Calculated properties

## C13H10Cl2O3S (space group P-1)
r²SCAN+rVV10 results
elastic constant (C44): 4.9 GPa
elastic constant (C55): 4.9 GPa
elastic constant (C66): 5.4 GPa
elastic constant (C14): -1.1 GPa
elastic constant (C15): -0.6 GPa
elastic constant (C16): -2.7 GPa

## orthorhombic Sr₄PtZn₃ (space group Pmm2, no. 25)
r2SCAN results
volume: 29.9 Å³ per atom

## monoclinic BaS₃O₉ (space group P2₁, no. 4)
r2SCAN results
mean Bader charge (Ba): 1.78 e
mean Bader charge (S): 3.50 e
mean Bader charge (O): -1.36 e

## monoclinic LiNbO₂F₂ (space group P2₁/c, no. 14)
r2SCAN results
electron mass (along b): 2.2 m_e
electron mass (at 2° from c): 11 m_e
electron mass (at 2° from the normal to the bc plane): 22 m_e

## tetragonal ScPd₅In₄ (space group P4/mmm, no. 123)
r2SCAN results
colour CIELAB (L*): 77
colour CIELAB (a*): -1
colour CIELAB (b*): 13
colour CIELAB (C*): 13

## orthorhombic Ca₃ZnAl₄O₁₀ (space group Pca2₁, no. 29)
HSE06 results
calculated least direct gap: 5.38 eV
calculated band gap with spin-orbit coupling: 5.38 eV

## monoclinic yttrium monosilicide (space group P2₁/m, no. 11)
r2SCAN results
formation energy: -0.90 eV per atom
experiment: YSi (Cmcm): formation enthalpy -135 kJ/mol (298 K)

## hexagonal CaAgP (space group P-62m, no. 189)
r2SCAN results
reflectance (450 nm): 47 %
reflectance (550 nm): 38 %
reflectance (633 nm): 36 %
reflectance (650 nm): 37 %

## monoclinic Mn₂ScTaO₆ (space group P2₁/c, no. 14)
r²SCAN+U results
mean Bader charge (Mn): 1.53 e
mean Bader charge (Sc): 2.12 e
mean Bader charge (Ta): 3.02 e
mean Bader charge (O): -1.37 e

## monoclinic Tb₂FeSi₂ (space group C2/m, no. 12)
r2SCAN results
mean interband ε2 from 800 to 2500 nm: 28

## triclinic RbCoCr₂O₈ (space group P-1, no. 2)
HSE06 results
calculated least direct gap: 3.15 eV
calculated band gap with spin-orbit coupling: 3.04 eV

## HfZrSbP (space group P63mc)
r2SCAN results
states at the Fermi level: 0.23 per eV per atom